Within r2SCAN+rVV10, Mo4Rh2AlNi in P4/mmm (remark: doubtful: it includes the strain energy of another functional's geometry) is found to have a Mo2RhAl–Mo2RhNi mixing energy (P4/mmm endmembers as reference) of -7.231 meV atom⁻¹.